At the DFT (LDA) level, MgHgSe2 [P-4m2] (remark: doubtful: it includes the strain energy of another functional's geometry) shows an energy of mixing from MgSe and HgSe in the F-43m structure of 12.83 meV/atom.